{"compound": "pristine (10-10) facet of β-phase Si3N4", "system": "In atom (in CH3In; bonded to C, and to 2 N of the surface) of reacted InMe3 (split into CH3In (on N) and 2 × CH3 (on Si)), at a coverage of 0.76/nm²", "method": "PBEsol ΔSCF on r2SCAN+rVV10 geometries", "remark": "its lab check passed, but had no case like this; its calibration, in a metal, may not carry over; other products may be lower", "core-level In 3d5/2 binding energy (from the vacuum level of the adsorbate-free surface, calibrated to one measured line) [eV]": 451.36}
{"compound": "Cl substituting for Mo at the coincidence interface of tetragonal MoSi2(110) with Ru(0001)", "system": "one solute atom per 1.24 nm², matched at 7:19 surface cells, rotated by 4.2°, Ru strained by 1.6% and 1.3%", "method": "r²SCAN", "remark": "this method missed its lab check; an idealized interface, with no sites tried inside the Ru; the conductor would break within itself first", "Rice-Wang change in the work of separation per solute atom (negative if embrittling) (solute on the Ru fracture surface) [eV]": -4.40, "change in the work of separation per area (solute on the Ru fracture surface) [J/m²]": -0.57}